Simulation summary

## Y3Sc2SiTe5 in C2/m, -0.8% biaxial strain in the (010) plane
r2SCAN+D3(BJ) results
density of states N(E) averaged over approximately EF ± 0.4 eV: 0.283 states/eV per atom
total energy per atom referenced to zero strain: 1.665 meV atom⁻¹
mean in-plane normal stress in the tension-positive convention: -1.198 GPa